Simulation summary

| Crystal | Symmetry | Case | Functional | Remark | Core-level Te 3d binding-energy shift (relative to Te on Si's site at charge +2) [eV] | Initial-state part of the Te 3d shift (relative to Te on Si's site at charge +2) [eV] | Final-state (screening) part of the Te 3d shift (relative to Te on Si's site at charge +2) [eV] |
|---|---|---|---|---|---|---|---|
| diamond cubic Si | Fd-3m | Pt_Si–Te_Si, charge 0, atom: Te with 1 Pt at 2.57 Å and 3 Si at 2.57 Å, part of the defect | r2SCAN ΔSCF | such values missed their lab check, which had only other elements; the ground state's spin is unsure; one k-point can split like atoms by about 0.3 eV | -1.12 | -1.15 | 0.03 |